DFT results

According to GAM, a (010) film of Ca3YZr2N6 (about 10 Å thick ({11-20} on the underlying hexagonal axes), with Sr for the outermost Ca) has a density of electronic states g(E) within roughly 0.2 eV on either side of the Fermi level of 0.586 states/eV per atom.
At the HSE06 hybrid DFT level, La₂CaO₂ (I4/mmm, no. 139) shows a density of electronic states g(E) within roughly 0.2 eV on either side of the Fermi level of 0.595 states/eV per atom.